Simulation summary

formula & space group & system & functional & remark & normalized ideal shear strength τ$_{max}$/G \\
\hline
SiC & #186 & 6H, (0001)[2$\bar{1}$$\bar{1}$0] shear, all other stress components relaxed & DFT-r2SCAN & this method missed its lab check & 0.199 \\